Computed values

At the DD-RSH-CAM level, a Mg_Al center in Ga₂AlSb₃ [I4̄m2] shows an acceptor ionization energy (0/-) of 0.02 eV and a (0/-) charge transition level below the CBM of 1.26 eV.